Computed values

formula & space group & case & method & remark & result \\
\hline
beta-gallium(III) oxide & - & C on the O site neighboring H at an interstitial site ($\mathrm{C_{O}}$–$\mathrm{H_{i}}$), charge +3, on the O site with 3 Ga at 1.84 to 1.94 Å, atom: O with 1 C at 1.46 Å and 2 Ga at 1.93 to 2.14 Å, 1.5 Å from the defect & r²SCAN & - & ground-state partial charge on oxygen from Bader analysis -1.20 e; defect-induced change in the Bader charge on oxygen 0.10 e \\
Pd & Fm-3m & interstitial O, most stable site, O next to 4 Pd & r²SCAN & run without spin, though r2SCAN would give the crystal moments & q$_{Bader}$(O) -0.74 e; Bader atomic volume of oxygen 7.8 Å3 \\
hydroxylated wurtzite ZnO(0001) (5.6 bridging OH/nm²) & - & O atom (in CH3O3S; bonded to S, and to Zn of the surface; accepting an H bond from O; one of 3 alike) of the adsorbed product of the step OH* + MeSO3H → O3SMe* + H2O, surface concentration Γ = 0.92 nm⁻² & r2SCAN on r2SCAN+rVV10 geometries & the slab has an unscreened polarization field; the product may have lower forms & Bader effective charge of oxygen in the ground state -1.36 e; final-state Bader charge of O, including the core-hole charge -0.78 e; number of electrons gained by the adsorbate on core-hole formation from Bader analysis, which overestimates the charge transfer 0.17 \\
amorphous SiO2 with 4.1 OH per nm² & - & surface O atom (bonded to H and Si, and to Hf of the adsorbate; donating an H bond to O; 0.5 Å below the adsorbate-free surface's top heavy atom) beside intact adsorbed HfF4, coverage 0.69 per nm² & r2SCAN on r2SCAN+rVV10 geometries & one small patch, and a learned potential made the glass; the surface is metastable, as it has a lower form & Bader effective charge of oxygen in the ground state -1.51 e; final-state Bader charge of O, including the core-hole charge -0.87 e \\
(111)-oriented CoSi$_2$ with a bare surface ending in the atomic planes Si, Co, Si & - & O atom (in OH; bonded to H, and to Si of the surface; accepting an H bond from O) of reacted H2O2 (split into OH (on Si) and OH (on Co and Si)), surface concentration Γ = 0.91 nm⁻² & r2SCAN on r2SCAN+rVV10 geometries & other products may be lower & Bader effective charge of oxygen in the ground state -1.46 e; final-state Bader charge of O, including the core-hole charge -0.91 e; number of electrons gained by the adsorbate on core-hole formation from Bader analysis, which overestimates the charge transfer 0.33 \\
Ir(111), with a quarter layer of O in fcc hollows (2×2) & - & O atom (bonded to H and C, and to Ir of the surface) of intact adsorbed hexafluoroacetylacetone (enol), coverage 0.98 per nm² & r2SCAN on r2SCAN+rVV10 geometries & a bond of the surface opens & Bader effective charge of oxygen in the ground state -1.09 e; final-state Bader charge of O, including the core-hole charge -0.76 e; number of electrons gained by the adsorbate on core-hole formation from Bader analysis, which overestimates the charge transfer 0.58 \\
cubic Y2O3 & Ia-3 & Si on Y's site, charge +1, on the Y site with 6 O at 2.25 to 2.33 Å, atom: O with 1 Si at 1.69 Å and 3 Y at 2.44 to 2.50 Å, 1.7 Å from the defect & r²SCAN & - & ground-state partial charge on oxygen from Bader analysis -1.59 e; defect-induced change in the Bader charge on oxygen -0.12 e \\
hydroxyl-covered monoclinic HfO$_2$($\bar{1}$11) with OH densities of 2.3 nm⁻² (terminal) and 2.3 nm⁻² (bridging) & - & surface O atom (bonded to 2 H and Hf; donating an H bond to Cl; 0.2 Å above the adsorbate-free surface's top heavy atom) beside reacted Si2Cl6 (split into Cl5Si2 (on Hf and O) and Cl (on Hf)), surface concentration Γ = 0.76 nm⁻² & r2SCAN on r2SCAN+rVV10 geometries & other products may be lower & Bader effective charge of oxygen in the ground state -1.34 e; final-state Bader charge of O, including the core-hole charge -0.88 e \\
tetragonal germania & - & vacant O site neighboring a vacant O site ($\mathrm{Va_{O}}$–$\mathrm{Va_{O}}$), charge +2, atom: O with 3 Ge at 1.76 to 1.87 Å, 3.9 Å from the defect & r²SCAN & the vacancy's electrons may be shared out unevenly & ground-state partial charge on oxygen from Bader analysis -1.31 e; defect-induced change in the Bader charge on oxygen -0.02 e \\
monoclinic zirconium dioxide & - & O self-interstitial neighboring an O self-interstitial ($\mathrm{O_{i}}$–$\mathrm{O_{i}}$), charge +2, atom: O with 2 O at 1.46 to 1.50 Å and 2 Zr at 2.31 to 2.55 Å, part of the defect & r²SCAN & - & ground-state partial charge on oxygen from Bader analysis -0.17 e \\
clean Cu(111) surface & - & O atom (bonded to N, and to Cu of the surface; one of 2 alike) of intact adsorbed NO2, surface concentration Γ = 1.14 nm⁻² & r2SCAN on r2SCAN+rVV10 geometries & - & Bader effective charge of oxygen in the ground state -0.63 e; final-state Bader charge of O, including the core-hole charge -0.48 e; number of electrons gained by the adsorbate on core-hole formation from Bader analysis, which overestimates the charge transfer 0.72 \\
monoclinic ordered Hf$_{0.5}$Zr$_{0.5}$O$_2$ & Pc, No. 7 & H at an interstitial site neighboring H at an interstitial site ($\mathrm{H_{i}}$–$\mathrm{H_{i}}$), -2 charge state, polar o-phase, Hf and Zr ordered on alternate (001) planes & r²SCAN & - & Bader charge on a single O atom at 2.8 Å from the defect centre -1.31 e; Bader charge on a single Hf atom at 2.8 Å from the defect centre 2.62 e; Bader charge on a single O atom at 2.9 Å from the defect centre -1.33 e; Bader charge on a single O atom at 3.1 Å from the defect centre -1.36 e; Bader charge on a single O atom at 3.2 Å from the defect centre -1.32 e; average Bader charge of 2 O atoms 3.5 Å from the defect center -1.34 e \\
monoclinic IGZO & P2/m, No. 10 & O self-interstitial neighboring an O self-interstitial ($\mathrm{O_{i}}$–$\mathrm{O_{i}}$), Ga and Zn ordered in rows, charge -2, on the O site with 2 Ga at 1.89 to 1.90 Å and 2 Zn at 1.99 to 2.34 Å, atom: O with 1 O at 1.50 Å, 1 Ga at 1.91 Å and 2 Zn at 2.08 to 2.23 Å, part of the defect & r²SCAN & - & ground-state partial charge on oxygen from Bader analysis -0.73 e \\
non-crystalline Al$_2$O$_3$ carrying 7.2 OH per nm² of surface & - & surface O atom (bonded to H and 2 Al; donating an H bond to O; 2.5 Å below the adsorbate-free surface's top heavy atom) beside reacted CF3COOH (split into C2F3O2 (on Al) and H (on O)), surface concentration Γ = 0.90 nm⁻² & r2SCAN on r2SCAN+rVV10 geometries & one small patch, and a learned potential made the glass; the surface is metastable, as it has a lower form; other products may be lower & Bader effective charge of oxygen in the ground state -1.56 e; final-state Bader charge of O, including the core-hole charge -0.91 e \\
sandwich of m-phase HfO$_2$(010) between molybdenum (110) slabs (oxygen content raised by 5.6 atoms per nm²) & - & O atom (bonded to 2 Hf at 2.18 to 2.22 Å and 2 Mo at 2.19 to 2.25 Å; 1.7 Å into the monoclinic HfO2(010) from the electrode's outer plane) in a stack & r²SCAN & one small model of the interface & Bader atomic charge Q$_B$(O) in the electronic ground state -1.32 e; increase in electron population on the core-hole atom from states within about 1 eV of the Fermi energy -0.01 \\
4H-SiC(0001) surface with one OH bonded to each topmost Si atom & - & surface O atom (bonded to Si; accepting an H bond from N, accepting 2 H bonds from O; level with the adsorbate-free surface's top heavy atom) beside reacted Zr(NMe2)4 (turned into C8H26N4Zr (with H2 from the slab, on O)), surface concentration Γ = 1.02 nm⁻² & r2SCAN on r2SCAN+rVV10 geometries & an idealized termination; other products may be lower & Bader effective charge of oxygen in the ground state -1.52 e; final-state Bader charge of O, including the core-hole charge -0.88 e \\
β-Si$_3$N$_4$ (0001) surface without adsorbates & - & O atom (in CH3O; bonded to C, and to Si of the surface) of reacted MeOH (split into CH3O (on Si) and H (on N)), surface concentration Γ = 0.67 nm⁻² & r2SCAN on r2SCAN+rVV10 geometries & the surface is metastable, as it has a lower form; other products may be lower & Bader effective charge of oxygen in the ground state -1.41 e; final-state Bader charge of O, including the core-hole charge -0.79 e; number of electrons gained by the adsorbate on core-hole formation from Bader analysis, which overestimates the charge transfer 0.19 \\
zircon-type hafnium silicate & - & F on the O site neighboring a vacant O site ($\mathrm{F_{O}}$–$\mathrm{Va_{O}}$), charge +1, atom: O with 1 Si at 1.65 Å and 2 Hf at 2.12 to 2.24 Å, 2.4 Å from the defect & r²SCAN & - & ground-state partial charge on oxygen from Bader analysis -1.49 e; defect-induced change in the Bader charge on oxygen -0.01 e \\
cubic indium(III) oxide & - & C on the O site neighboring H at an interstitial site ($\mathrm{C_{O}}$–$\mathrm{H_{i}}$), charge state -1 & r²SCAN & - & average Bader charge of 3 O atoms 3.4 Å from the defect center -1.29 e; average Bader charge of 2 In atoms 3.4 Å from the defect center 1.92 e \\
antiferrodistortive STO & - & Zr on the Ti site ($\mathrm{Zr_{Ti}}$), charge 0, atom: O with 1 Ti at 1.93 Å, 1 Zr at 2.04 Å and 4 Sr at 2.64 to 2.97 Å, 2.0 Å from the defect & r²SCAN & - & ground-state partial charge on oxygen from Bader analysis -1.34 e; defect-induced change in the Bader charge on oxygen -0.03 e \\
(2×2)-O/Ru(0001) (0.25 ML, hcp hollow) & - & surface O atom (bonded to 2 Ru, and to Si of the adsorbate; 0.6 Å above the adsorbate-free surface's top heavy atom) beside reacted Si(nPr)Cl3 (split into C3H7ClSi (on O and Ru) and 2 × Cl (on Ru)), surface concentration Γ = 0.99 nm⁻² & r2SCAN on r2SCAN+rVV10 geometries & other products may be lower & Bader effective charge of oxygen in the ground state -1.31 e; final-state Bader charge of O, including the core-hole charge -0.87 e \\
amorphous HfO$_2$ sandwiched between TiN(001) electrodes & - & O atom (bonded to 4 Hf at 2.16 to 2.37 Å; 4.4 Å into the amorphous HfO2 from the electrode's outer plane) in a stack & r²SCAN & one small model of the interface; the stack has a lower, rebuilt form & Bader atomic charge Q$_B$(O) in the electronic ground state -1.41 e; increase in electron population on the core-hole atom from states within about 1 eV of the Fermi energy 0.00 \\
hydroxyl-terminated hexagonal La$_2$O$_3$(0001) with a surface OH density of 10.0 nm⁻² & - & surface O atom (bonded to 2 La, and to Hf of the adsorbate; 0.2 Å below the adsorbate-free surface's top heavy atom; one of 2 alike) beside the adsorbed product of the step O-H* + O-Hf(NMe2)3* → (O)2Hf(NMe2)2* + HNMe2 (earlier: Hf(NMe2)4 binds at O-H and loses NMe2 as HNMe2), surface concentration Γ = 0.83 nm⁻² & r2SCAN on r2SCAN+rVV10 geometries & one of several forms of this termination; the surface is metastable, as it has a lower form; the product may have lower forms; a little less sure, as it converged slowly & final-state Bader charge of O, including the core-hole charge -0.80 e \\
sinoite (disilicon dinitride oxide) & - & Ge on the Si site ($\mathrm{Ge_{Si}}$), charge 0, atom: O with 1 Si at 1.62 Å and 1 Ge at 1.75 Å, 1.8 Å from the defect & r²SCAN & - & ground-state partial charge on oxygen from Bader analysis -1.48 e; defect-induced change in the Bader charge on oxygen 0.17 e \\
fluorinated anatase TiO2(001), with 4.7 terminal F per nm² & - & surface O atom (bonded to 3 Ti; 3.4 Å below the surface's top heavy atom; one of 6 alike) & r2SCAN on r2SCAN+rVV10 geometries & the real surface's full reconstruction is left out & Bader effective charge of oxygen in the ground state -1.19 e; final-state Bader charge of O, including the core-hole charge -0.77 e \\
wurtzite AlN & P63mc & Ga on Al's site next to O on N's site, charge -1, atom: O with 3 Al at 1.76 to 1.83 Å, part of the defect & r²SCAN & - & ground-state partial charge on oxygen from Bader analysis -1.75 e \\